Simulation summary

Li$_{2}$MoNaO$_{4}$ (space group P$\bar{4}$2c) by LAK => net magnetization 0.12 μB/atom